First-principles data

wurtzite-structure BeO with 50% of its cation sites occupied by Mg, no applied stress, one SQS realization with cell contents Be24Mg24O48, uniformly poled (one domain) | LDA (remark: not checked against measurements) | second-order elastic constant C11 238 GPa | second-order elastic constant C12 119 GPa | second-order elastic constant C13 121 GPa | second-order elastic constant C33 190 GPa | second-order elastic constant C44 89 GPa
the reaction NH3* → NH2* + H* on Mo(110) precovered with 8.0 O per nm², 1.12 nm² cell | r²SCAN+rVV10//rev-vdW-DF2 (remark: the same calculation in rev-vdW-DF2 missed its lab check on clean surfaces' barriers; any barrier to entering the layer is left out) | transition-state level on the energy profile, with the gas-phase reactant as zero -0.26 eV
AlMe3 adsorbed on hydroxylated wurtzite ZnO(0001), with 5.6 bridging OH per nm², associative (non-dissociative) adsorption at 0.92 nm⁻² | ωB97M-V//r²SCAN+rVV10 (remark: not checked against measurements; partly dissociated, with a bond stretched by over 18%; the slab has an unscreened polarization field; at best metastable, as a reacted form is lower in r2SCAN+rVV10; a bond of the surface opens) | Ead with ½ E(Al2Me6) as the gas-phase reference -1.78 eV
indium gallium zinc oxide (space group No. 10), Zn_Ga-Sn_In, Ga and Zn ordered in rows, charge +1, spin 1/2, on the In site with 6 O at a mean 2.19 Å, about Cs symmetry, nucleus: Zn with 5 O at 1.96 to 2.19 Å, 2.07 Å from the atom with the most spin, mean of 2 alike | HSE06 | quadrupole coupling constant of ⁶⁷Zn 19.0 MHz | asymmetry parameter of the electric-field-gradient (EFG) tensor 0.31 | local spin population from Voronoi analysis -0.002 electrons | spin-up minus spin-down s occupation in the atom's PAW sphere -0.003 electrons | Np↑ − Np↓ in the atom's PAW sphere -0.005 electrons | integrated d spin density inside the atomic PAW sphere 0.005 electrons
Ga2O3 (amorphous), O atom (neighbours Ga at 1.86 Å (which has 3 O), Ga at 1.89 Å (4 O), Ga at 2.05 Å (5 O); 1.7 Å from the defect) at an O vacancy (charge +1; the missing O was bonded to 3 Ga; nearest metals Ga at 1.7 Å, Ga at 1.7 Å, Ga at 1.8 Å, Ga at 3.7 Å and Ga at 3.7 Å) | LAK on r²SCAN geometries (remark: a learned potential made the glass; this form is never the stable one in HSE06) | s-like net spin within the atom's PAW radius 0.008 electrons | np↑ − np↓ within the atomic PAW sphere 0.079 electrons
(CH3)3CNH2* → (CH3)3CNH* + H* on the Mo/N-terminated β-Mo2N(001) surface | RPBE//rev-vdW-DF2 (remark: not checked against measurements) | reaction energy with each species adsorbed separately 0.17 eV
gaseous GeMe3(NHtBu), name: (tert-butylamino)trimethylgermane | binary-encounter-Bethe (BEB) theory on Hartree-Fock orbitals with an ωB97M-V threshold (remark: not checked against measurements) | maximum total electron-impact ionization cross section 25.0 Å² | electron energy at the peak of the ionisation cross section 74 eV
AlN(0001) with 3/4 ML of F (1 ML = one per top-layer Al atom), Al atom (in AlCl2; bonded to 2 Cl, and to 2 F of the surface) of reacted AlCl3 (split into AlCl2 (on Al and F) and Cl (on Al)), θ = 1.00 nm⁻² | PBEsol ΔSCF on r²SCAN+rVV10 geometries (remark: not checked against measurements; the slab has an unscreened polarization field; other products may be lower) | XPS chemical shift of Al 2p3/2 vs. Al bonded to 3 Cl in AlCl3(g) -0.13 eV
amorphous SiO2 surface with an OH density of 4.1 nm⁻², reaction [C6H14Si]H* + RuO4 → [C6H14Si]ORuO2(OH)* at a full inhibitor layer of butyl(dimethylamino)dimethylsilane (bound by SiMe2(nBu)(NMe2) + H* → SiC6H15* + C2H7N; 2.1 per nm²), 10 Pa gas pressure, 1.45 nm² cell | transition-state theory on r²SCAN+rVV10 (remark: not checked against measurements; one patch of a glass that a learned potential made; the slab has a lower form; with estimated vibrations) | Arrhenius activation energy Ea with the adsorbed state as initial state, T = 250 °C 0.97 eV | log10(A / s⁻¹) for the reaction from the adsorbed state at 250 °C 12.7 | log10 of the first-order rate constant for reaction of the adsorbed species, in s⁻¹, at 250 °C 3.4 | common logarithm of the rate coefficient for the reverse process (per second) at 250 °C -1.8 | log10(forward TOF / s⁻¹) at 250 °C, without the back reaction -3.1
oxygen vacancy (V_O) close to the interface between amorphous HfO2 and amorphous InGa3Zn2O8, z = 2.0 Å into a-HfO2 (z = 0 at interface 1), bonding neighbors: 3 Hf, 1 Zn, EF = 0 at the a-InGa3Zn2O8 VBM, O2 molecules as chemical potential reference | HSE06 (remark: one site in one model; a charge may be bound only by the small cell; not checked against measurements) | ΔHf (q = +1) 1.58 eV
gas-phase negative ion formation via e⁻ + SeO2Br → SeO2⁻ + Br | ωB97M-V//ωB97X-D3(BJ) (remark: not checked against measurements) | 0 K thermochemical threshold energy -1.87 eV
amorphous In-Zn oxide (In:Zn = 1:1), O atom (neighbours Zn at 1.96 Å (which has 5 O), Zn at 1.97 Å (4 O), Zn at 2.04 Å (4 O), In at 2.17 Å (6 O)), defect-free, quenched sample 2, 1 eV broadening, energy scale calibrated to ZnO's measured peak | r²SCAN with a full core hole (remark: not checked against measurements; a learned potential made the glass) | O K-edge absorption cross section at the 1st of 3 peaks 1.25 Mb | peak absorption cross section at the oxygen K edge (2nd peak out of 3) 0.81 Mb | oxygen K-edge X-ray absorption cross section at peak 3 of 3 0.43 Mb